First-principles data

Cs$_2$HfBr$_2$Cl$_3$I (Fmm2, No. 42) by GW (G0W0 from HSE06) => theoretical band gap 5.44 eV
RuCuZn$_2$ (R$\bar{3}$m, No. 166) by hybrid DFT (HSE06) => theoretical band gap 0.00 eV
InAl$_3$P$_2$As$_2$ (Amm2, No. 38) by hybrid DFT (HSE06) => theoretical band gap 1.64 eV
VPtGa (I4mm, No. 107) by hybrid DFT (HSE06) => theoretical band gap 0.00 eV
FeNi$_2$ (P$\bar{6}$2m, No. 189) by hybrid DFT (HSE06) => theoretical band gap 0.00 eV
RbBrF (Fmmm) by DFT (r2SCAN) => theoretical band gap 2.56 eV
SrBiO$_3$, film, in (11$\bar{2}$0) orientation,, about 12 Å thick (on the ordered crystal's own axes), with S for the outermost O by DFT (r2SCAN) => theoretical band gap 1.42 eV
VSn$_3$S$_3$Se$_5$ (Pm, No. 6) by optPBE-vdW => theoretical band gap 0.00 eV
Ta$_2$WTiC$_4$ (I$\bar{4}$m2, No. 119), (100)-oriented surface, 11.0 Å film by DFT (PBEsol) => theoretical band gap 0.00 eV
K$_2$Ni$_3$Se$_4$ (Fddd, No. 70) by HISS => theoretical band gap 2.11 eV
Ga2Se3 (C2/m) by DFT-LDA => theoretical band gap 0.96 eV; vs expt.: Ga2Se3 (β, Cc): band gap = 1.96 eV (300 K, indirect, electroabsorption)
Ba$_3$IrO$_6$ (C2/m, No. 12), (010)-oriented surface, 12.0 Å film by hybrid DFT (HSE06) (remark: not the ground state) => theoretical band gap 1.67 eV